Simulation summary

PBE+D2 gives a sheet of H2MnO2 (strained -1% along both in-plane axes) a work function Φ of 1.9 eV.

r2SCAN meta-GGA gives a sheet of CuSnO2 (+2.25% biaxial strain in its plane) (remark: doubtful) a work function Φ of 5.4 eV.

rSCAN predicts that a sheet of Re2S3Se (at the lattice parameters of W2S3Se) (remark: doubtful) has a work function Φ of 5.1 eV.

PW91 predicts that a sheet of GeBi2Se2Te2 (+2% uniaxial strain in its plane, at right angles to a shortest lattice vector, other dimensions held) (remark: doubtful) has a work function Φ of 4.6 eV.

HSE03 predicts that a sheet of WPtS2Se2 (remark: doubtful: this k-mesh is coarse for a metal) has a work function Φ of 5.2 eV.

vdW-DF-cx predicts that a sheet of TiSnS2Se2 (at the lattice parameters of HfSnS2Se2) has a work function Φ of 6.1 eV.

GGA-PBEsol gives a sheet of TaWTe4 a work function Φ of 4.9 eV.

GGA-PBEsol gives a sheet of ReSeTe (remark: doubtful) a work function Φ of 4.1 eV.

PBE+D3(BJ) predicts that a sheet of WMo2SnTe8 (in-plane uniaxial ε = +2.25%, ⊥ shortest lattice translation) (remark: doubtful) has a work function Φ of 4.6 eV.

GGA-PBE predicts that a sheet of CuGeO2 (at the lattice parameters of CuSnO2) (remark: doubtful) has a work function Φ of 5.1 eV.

DFT-LDA gives a sheet of VNbS4 (strained +1% along both in-plane axes) a work function Φ of 6.3 eV.

HSE06 hybrid DFT predicts that a sheet of MoSSe (remark: doubtful) has a work function Φ of 5.1 eV.

rSCAN predicts that a sheet of HfZrSe3Te has a work function Φ of 5.1 eV.

GGA-PBEsol predicts that a sheet of WTiSe3Te (-1.5% biaxial strain in its plane) (remark: doubtful) has a work function Φ of 5.4 eV.

GGA-PBEsol predicts that a sheet of CoC2N2S2 (in-plane uniaxial ε = +6%, ⊥ shortest lattice translation) has a work function Φ of 5.1 eV.

GGA-PBEsol predicts that a sheet of WSO6 (remark: doubtful) has a work function Φ of 8.5 eV.

r2SCAN meta-GGA gives a sheet of NbO2 (uniaxial strain of +1.6% parallel to the shortest primitive vector, no Poisson relaxation) (remark: doubtful: the cells may differ in a second way, such as a distortion that only some of them made, so their differences needn't come from the stated change) a work function Φ of 7.1 eV.

GGA-PBEsol predicts that a sheet of TaMoTe4 has a work function Φ of 5.0 eV.

GGA-PBE gives a sheet of MnSe (at the lattice parameters of FeSe) a work function Φ of 4.5 eV.

GGA-PBE predicts that a sheet of Ca2CuO2Br2 (+2.4% biaxial strain in its plane) has a work function Φ of 5.8 eV.

GGA-PBE gives a sheet of FeBr2 (strained +1% along both in-plane axes) a work function Φ of 5.2 eV.

DFT-LDA predicts that a sheet of ZrSnSe4 has a work function Φ of 6.0 eV.

GGA-PBE predicts that a sheet of ZrSeTe (strained -1% along both in-plane axes) has a work function Φ of 4.9 eV.

GGA-PBE gives a sheet of NbSe2 (+3% uniaxial strain along a shortest lattice vector, other dimensions held) a work function Φ of 4.9 eV.

GGA-PBEsol gives a sheet of NiOCl (at the lattice parameters of CrOCl) a work function Φ of 5.9 eV.

GGA-PBE predicts that a sheet of ZrSnSe3Te (on the lattice of ZrTiSe3Te) (remark: doubtful) has a work function Φ of 4.7 eV.

PW91 gives a sheet of NbSSe (strained +1% along both in-plane axes) (remark: doubtful) a work function Φ of 5.9 eV.

DFT-LDA gives a sheet of TaNbS2Se2 a work function Φ of 5.2 eV.

r2SCAN+D3(BJ) predicts that a sheet of SbInSe2Te has a work function Φ of 5.7 eV.

GGA-PBEsol predicts that a sheet of TaMoSe4 (strained -1.2% along both in-plane axes) has a work function Φ of 5.4 eV.

DFT-LDA predicts that a sheet of MoSe2 has a work function Φ of 4.8 eV.

GGA-PBE predicts that a sheet of TaWS4 has a work function Φ of 5.8 eV.